Computed values

Compound; Case; Functional; Remark; ω_harm (intensity-weighted mean) [cm-1]
hydroxylated (101) face of α-cristobalite SiO₂ with 4.9 OH nm⁻² present as single silanols; "band of the Si-O stretch of OH bonded to Si (mixed with the motion of the slab's own bonds; bend of OH bonded to Si; the higher in wavenumber of 2 such; 4 modes per cell) at the reacting site after the step O-H* + MoCl5 → O-MoCl4* + HCl, 1.6 nm² per periodic cell"; rev-vdW-DF2; "such values missed their lab check in r2SCAN+rVV10; the product may have lower forms"; 953